BaAg2SnS4 [I222] by DFT-r2SCAN → formation energy from the elements -0.93 eV per atom
HfZrSb [I4/mmm] by r2SCAN, harmonic → min. optical phonon freq. at Γ (DFT-r2SCAN, neg. if imag.) 78 cm^-1, max. phonon frequency at q = 0 (r2SCAN, without NAC) 208 cm^-1, lowest wavenumber of the cell-doubling phonons calculated with r2SCAN (negative if imaginary) -18 cm^-1, largest imaginary phonon frequency (r2SCAN, given as negative, 0 if none) -18 cm^-1, upper limit of the r2SCAN phonon spectrum 212 cm^-1
Ag2MgGeO4 [I-4] by DFT-r2SCAN → density 5.70 g/cm^3, decomposition energy ΔE_d (compound minus competing phases) 42 meV/atom, cohesive energy (E_coh) 4.32 eV per atom
Ni5GeSe2 [I4/mmm] by DFT-r2SCAN (remark: the magnetic order is undecided) → magnetic moment per atom 0.00 μB/atom
AgCuZnGeTe4 [I-4] by DFT-r2SCAN → magnetic moment per atom 0.00 μB/atom
Li4Cu3Mn3Sn2O16 [C2/m], neutral O vacancy, O-rich by DFT-r2SCAN → formation energy E_f 1.62 eV
defect chalcopyrite cadmium gallium telluride [I-4] by HSE06+D3 → formation energy from the elements -0.43 eV per atom
Cu3TaTe2Se2 [Cmm2] by HSEsol → formation energy from the elements -0.51 eV per atom
Na2PdO2 [Immm] by DD-RSH-CAM with spin-orbit coupling → theoretical smallest vertical gap relative to the band gap E_g, both from DD-RSH-CAM 0.33 eV
Sr3In4Pb [Cmcm] by DFT-PBEsol → magnetic moment per atom 0.00 μB/atom
Ag4Cu4Al8Te15Se [P1] by HSEsol → formation energy from the elements -0.49 eV per atom
LiCuAl2Te4 [I-4] by DFT-HSE06 → theoretical lowest direct bandgap 2.57 eV, theoretical band gap in the presence of spin-orbit coupling 2.35 eV
Sc2Mo [P4/nmm], compare: elements by DFT (LDA) → LDA equilibrium volume 19.62 Å³ per atom, E_f (LDA) 0.008 eV per atom, maximum atomic moment m_max within the LDA 0.00 μ_B
Al2GeTe [I-42d] by the study of doping limits (r2SCAN+rVV10, against HSE06's band edges) → n-type doping limit below the conduction band minimum 0.26 eV, p-type doping limit above the VBM 0.22 eV
Co3Sn4 [C2/m] by DFT-r2SCAN → magnetic moment per atom 0.00 μB/atom
TlCu7Ga8O16 [P1] by DD-r2SCANH with spin-orbit coupling → theoretical E_g 2.63 eV
Ag2BeGeTe4 [I-4] by DFT-HSE06 → theoretical lowest direct bandgap 1.20 eV
BaPdTl [Pbcm], (100) surface by DFT-r2SCAN → surface energy γ 0.46 J m⁻²
Cu8Mg4Ge4SbTe15 [Cm] by HSEsol → theoretical E_g 0.00 eV
ZrOTe [P4/nmm] by DFT-HSE06 → theoretical lowest direct bandgap 1.60 eV, theoretical band gap in the presence of spin-orbit coupling 1.10 eV, density 6.19 g/cm^3, decomposition energy ΔE_d (compound minus competing phases) 34 meV/atom
MgNiSi2 [P21/m], (001) slab, slab: large by BEEF-vdW, on RPBE's structures → ΔE_ads of H* (DFT, BEEF-vdW) -0.51 eV
Cu16InAl15Se24S8 [P1] by B3LYP → average volume per atom 22.2 Å³ per atom
Zn2SnO4 [I-42d] by r2SCAN+rVV10 → average volume per atom 12.1 Å³ per atom
BaP2 [P21/c] by DD-r2SCANH with spin-orbit coupling → theoretical E_g 1.27 eV